{"formula": "Al1 Co2 Pb2", "sg": "P-3m1", "case": "+2% equibiaxial strain in (0001)", "xc": "MACE-MPA-0 (machine-learned potential)", "remark": "doubtful: it relaxed to a cell whose proportions differ from the given one's by over 8%", "strain energy [meV per atom]": 7.138, "average in-plane stress (tensile positive) [GPa]": 2.706}
{"formula": "hcp Ir", "case": "-2% equibiaxial strain in (0001)", "xc": "PBE", "remark": "doubtful", "strain energy [meV per atom]": 22.29}
{"formula": "CaMoS2Cl", "sg": "I-4m2", "case": "+1.5% uniaxial strain along [100]", "xc": "PET-OMAD-S (machine-learned potential)", "strain energy [meV per atom]": 0.984, "axial stress under uniaxial loading (tensile positive) [GPa]": 0.937}
{"formula": "Mo2S3Se", "case": "sheet, +1% biaxial strain in its plane", "xc": "PET-MAD-S 1.6 (machine-learned potential)", "strain energy [meV per atom]": 2.872, "average in-plane stress σ_2D (+ tensile, − compressive) [N/m]": 1.496}
{"formula": "MnNiP", "sg": "P-62m", "case": "+2.4% biaxial strain in the (10-10) plane", "xc": "PET-OMat-S (machine-learned potential)", "strain energy [meV per atom]": 9.015, "average in-plane stress (tensile positive) [GPa]": 5.023}
{"formula": "L12 MnNi3", "sg": "Pm-3m", "case": "+0.5% equibiaxial strain in (111)", "xc": "r2SCAN", "remark": "doubtful: it includes the strain energy of another functional's geometry", "strain energy [meV per atom]": -2.988}
{"formula": "tetragonal ZrO2", "case": "+1% equibiaxial strain in (110)", "xc": "PET-OMAD-S (machine-learned potential)", "strain energy [meV per atom]": 2.710, "average in-plane stress (tensile positive) [GPa]": 3.770}
{"formula": "Al4 Ni1 Pt3", "sg": "R3", "case": "under uniaxial strain of +1% in the [1-100] direction", "xc": "PBEsol", "strain energy [meV per atom]": 0.888, "axial stress under uniaxial loading (tensile positive) [GPa]": 2.081}
{"formula": "In3AsSb2", "sg": "Imm2", "case": "+2.25% biaxial strain in the (001) plane", "xc": "r²SCAN+D3(BJ)-ATM", "strain energy [meV per atom]": 6.343, "average in-plane stress (tensile positive) [GPa]": 1.369}
{"formula": "B1 PbTe", "case": "under uniaxial strain of +2.4% in the [001] direction, other dimensions fixed", "xc": "PBEsol", "strain energy [meV per atom]": 6.636, "axial stress under uniaxial loading (tensile positive) [GPa]": 2.609}
{"formula": "ordered GeS0.5Te0.5", "sg": "Pm", "case": "+2% equibiaxial strain in (001)", "xc": "PBE", "strain energy [meV per atom]": 4.614, "average in-plane stress (tensile positive) [GPa]": 1.504}
{"formula": "ordered MgSn0.5Si0.5N2", "sg": "I-4", "case": "+3% biaxial (100) strain at constant perpendicular cell length", "xc": "PBEsol", "strain energy [meV per atom]": 21.28, "average in-plane stress (tensile positive) [GPa]": 8.943}
{"formula": "Fe2CoPd", "sg": "P4/mmm", "case": "-3.6% biaxial strain in the (001) plane", "xc": "PET-OMat-S (machine-learned potential)", "strain energy [meV per atom]": 9.934, "average in-plane stress (tensile positive) [GPa]": -3.101}
{"formula": "O6 Pb2 Sn1 Ti1", "sg": "Pmm2", "case": "-1.5% equibiaxial strain in (001)", "xc": "SevenNet-l3i5 (machine-learned potential)", "strain energy [meV per atom]": 0.233, "average in-plane stress (tensile positive) [GPa]": 1.401}
{"formula": "ordered WSe1.25Te0.75", "sg": "P3m1", "case": "under uniaxial strain of -2.25% in the [1-100] direction, other dimensions fixed", "xc": "PBE+D3(BJ)", "strain energy [meV per atom]": 6.516, "axial stress under uniaxial loading (tensile positive) [GPa]": -4.374}
{"formula": "ordered Sn0.2Si0.8C", "sg": "P3m1", "case": "under uniaxial strain of -2% in the [0001] direction", "xc": "MACE-MPA-0 (machine-learned potential)", "strain energy [meV per atom]": 6.439, "axial stress under uniaxial loading (tensile positive) [GPa]": -9.045}
{"formula": "O5 Ti1 W1", "sg": "Amm2", "case": "under uniaxial strain of -0.8% in the [010] direction", "xc": "MACE-MPA-0 (machine-learned potential)", "strain energy [meV per atom]": 0.735, "axial stress under uniaxial loading (tensile positive) [GPa]": -2.176}
{"formula": "Al2 Th3", "sg": "P4/mbm", "case": "+3% biaxial (001) strain at constant perpendicular cell length", "xc": "PET-MAD-S 1.6 (machine-learned potential)", "strain energy [meV per atom]": 21.97, "average in-plane stress (tensile positive) [GPa]": 4.043}
{"formula": "Cu1 Li1 O2", "sg": "P3m1", "case": "sheared by +5.4% between the [11-20] and [0001] axes", "xc": "PET-OMat-S (machine-learned potential)", "strain energy [meV per atom]": 1.062, "τ_shear [GPa]": 0.597}
{"formula": "Ga5 In1 N6", "sg": "P3m1", "case": "+3% biaxial (0001) strain at constant perpendicular cell length", "xc": "PET-OMat-S (machine-learned potential)", "strain energy [meV per atom]": 24.39, "average in-plane stress (tensile positive) [GPa]": 9.877}
{"formula": "Bi2 Ca1 Mg2", "sg": "P-3m1", "case": "under uniaxial strain of +1% in the [1-100] direction", "xc": "PET-OMat-S (machine-learned potential)", "strain energy [meV per atom]": 0.482, "axial stress under uniaxial loading (tensile positive) [GPa]": 0.507}
{"formula": "LaP5", "sg": "P21/m", "case": "-0.75% biaxial strain in the (001) plane", "xc": "MACE-MPA-0+D3(BJ) (machine-learned potential)", "remark": "doubtful: it relaxed to a cell whose proportions differ from the given one's by over 8%", "strain energy [meV per atom]": 0.958, "average in-plane stress (tensile positive) [GPa]": -1.088}
{"formula": "PtPdGeSi", "sg": "Pm", "case": "+2.4% uniaxial strain along [100]", "xc": "PET-OMat-S (machine-learned potential)", "strain energy [meV per atom]": 2.763, "axial stress under uniaxial loading (tensile positive) [GPa]": 2.221}
{"formula": "Ni2 S1 Sc2 Sn1", "sg": "R3m", "case": "-1% equibiaxial strain in (0001)", "xc": "PBEsol", "strain energy [meV per atom]": 2.345, "average in-plane stress (tensile positive) [GPa]": -2.099}